Computed values

HSE06+D3(BJ) run on C7H5Br2NO2 [#2], at 1 GPa finished: calculated band gap = 3.68 eV
HSE06 hybrid DFT run on Hg2Zn5S5Se2 [#160], +1.6% biaxial strain in the (0001) plane, other dimensions held finished: calculated band gap = 1.67 eV
EV93 run on Pb5CdSe6 [#12] finished: calculated band gap = 1.13 eV
HSE12 run on La4Zn4SiGe3 [C2] finished: calculated band gap = 0.00 eV